Computed values

At the r2SCAN+U level, MgV2O2F6 (P1) shows a volume of 14.6 Å³ per atom.
At the r2SCAN meta-GGA level, AgPdTe (F-43m, cubic) shows a volume of 21.5 Å³ per atom.
At the r2SCAN+rVV10 level, LaYSe2 (R3m, rhombohedral) shows a volume of 26.2 Å³ per atom.
At the r2SCAN meta-GGA level, Ca2CoPtN (P4/mmm) shows a volume of 17.4 Å³ per atom.
According to r2SCAN meta-GGA, Hf3Ni2IrGa3 (P-62m, hexagonal) has a volume of 15.8 Å³ per atom.
According to r2SCAN+rVV10, Rb2VS3 (Cmcm) has a volume of 27.2 Å³ per atom.
At the r2SCAN meta-GGA level, SrCo2Ga2 (I4/mmm) shows a volume of 18.4 Å³ per atom.
At the r2SCAN+rVV10 level, Sc3I7Cl (Cm) shows a volume of 35.1 Å³ per atom.
At the r2SCAN+U level, NiCr(PO4)2 (P1) shows a volume of 11.5 Å³ per atom.
According to r2SCAN meta-GGA, LaScFe2Ge2C (Cm, monoclinic) has a volume of 16.9 Å³ per atom.
At the r2SCAN meta-GGA level, Mg6CrS8 (Fm-3m, cubic) shows a volume of 18.3 Å³ per atom.
According to r2SCAN meta-GGA, Mn2Pd5Cu (I4/mmm) has a volume of 14.4 Å³ per atom.